Formula, Space group, System, Method, Remark, Result
BaCa2Bi2, "P-3m1, #164", -, PBEsol, -, formation enthalpy -0.94 eV atom⁻¹
BaSnTe, P-6m2, -, r²SCAN, -, N(E) within ~0.2 eV of E_F 0.602 states/eV per atom; mean Fermi speed 5.191 10⁵ m/s; orientationally averaged unscreened plasma frequency 3.914 eV; free-carrier plasma energy in the ab plane 3.843 eV; free-carrier plasma energy in the c direction 4.053 eV; orientationally averaged ρλ figure of merit 20.07 10⁻¹⁶ Ω m²
SrMg2P2, "P-3m1, #164", -, PBEsol, -, formation enthalpy -0.98 eV atom⁻¹
MgHgZn2Se4, "P-4m2, #115", -3% isotropic strain within the (001) plane, HSE06, -, mean atomic volume 24.8 Å^3/atom
open-framework Si (Si24), Cmcm, -0.5% biaxial strain in the (010) plane, SevenNet-0 (machine-learned potential), -, lowest optical-branch frequency at the BZ center (negative for an imaginary mode) 52.43 cm-1
BiInSb2S6, "R3m, #160", -, LDA, -, mean atomic volume 22.7 Å^3/atom
Y6Cd2AlIn3, "I4mm, #107", -, HSE06, -, formation enthalpy -0.52 eV atom⁻¹
CaAuZn2, "R3m, #160", -, WC, -, mean atomic volume 20.7 Å^3/atom
TaAlRu4, "F-43m, #216", -, HSE06, -, lowest optical-branch frequency at the BZ center (negative for an imaginary mode) -112.9 cm-1
SrAgSi3, "I4mm, #107", +1.2% isotropic strain within the (110) plane, r2SCAN+D3(BJ), -, computed electronic band gap 0.00 eV
Na2LiAg2AuC6, "C2, #5", -, HISS, -, directionally averaged hole effective mass (harmonic mean) 2.072 m_0; Hill shear modulus 15.84 GPa; isotropic Young's modulus in the Voigt–Reuss–Hill (VRH) scheme 41.26 GPa; Γ-point frequency of the computational cell's topmost phonon branch 2117 cm-1; enthalpy of mixing ΔH_mix from the R32 end members Na2LiAg3C6 and Na2LiAu3C6 -1.799 meV per atom; Poisson's ratio from the Hill-averaged bulk and shear moduli 0.302
HfNbSe4, "P2/m, #10", -, r²SCAN, -, N(E) within ~0.4 eV of E_F 0.436 states/eV per atom
Be4S3O, "Cm, #8", -, HSE06, -, computed electronic band gap 3.48 eV
SrNiAuAg, "R3m, #160", -, MACE-MPA-0 (machine-learned potential), -, elastic tensor component C44 12.96 GPa; Poisson's ratio from the Hill-averaged bulk and shear moduli 0.311; polycrystalline P-wave velocity 3.062 km s⁻¹; aggregate shear-wave velocity V_S 1.602 km s⁻¹; elastic-constant Debye temperature T_D 186.7 K
Y3N, "R-3c, #167", -, HSE06, -, N(E) within ~0.2 eV of E_F 0.839 states/eV per atom
AlLa2, "C2/c, #15", -, MS2, -, N(E) within ~0.2 eV of E_F 1.123 states/eV per atom
HfSe2, "Pnma, #62", -, HISS, -, lowest optical-branch frequency at the BZ center (negative for an imaginary mode) 22.57 cm-1
NiCu3In2, "P-3m1, #164", -, MACE-MPA-0 (machine-learned potential), -, Hill shear modulus 20.12 GPa; isotropic Young's modulus in the Voigt–Reuss–Hill (VRH) scheme 57.03 GPa; elastic tensor component C11 183.9 GPa; elastic tensor component C12 94.05 GPa; elastic tensor component C13 73.36 GPa; elastic tensor component C33 182.2 GPa
Hf4InGaC2, P-6m2, -, PBEsol, -, elastic tensor component C33 262.3 GPa; elastic tensor component C44 96.09 GPa; Poisson's ratio from the Hill-averaged bulk and shear moduli 0.210; polycrystalline P-wave velocity 4.949 km s⁻¹; aggregate shear-wave velocity V_S 3.000 km s⁻¹; elastic-constant Debye temperature T_D 387.1 K
LiCuGa2Se4, "I-4, #82", -, PET-MAD-S 1.6 (machine-learned potential), -, lowest optical-branch frequency at the BZ center (negative for an imaginary mode) 64.13 cm-1
Y2RuZn2, I4/mmm, -, r2SCAN+D3(BJ), doubtful, N(E) within ~0.2 eV of E_F 0.339 states/eV per atom
Cs3Na3As2, "R-3m, #166", -, SevenNet-l3i5 (machine-learned potential), -, mean atomic volume 41.4 Å^3/atom
CuIn2, Fm-3m, -, PBEsol, -, N(E) within ~0.2 eV of E_F 0.337 states/eV per atom; mean Fermi speed 12.67 10⁵ m/s
NbPt, "Amm2, #38", -, MACE-MPA-0 (machine-learned potential), -, bulk modulus 209 GPa